Simulation summary

r²SCAN+U predicts that Cs2LiCeBr6 (space group Fm-3m) has a formation energy per atom of -2.11 eV atom⁻¹.